When a neutral native Zr interstitial (Zr_i) in NaCuZr2F11 [P-1] (30 atoms/cell) is calculated with r2SCAN, the greatest distance moved by any host atom is 3.067 angstrom.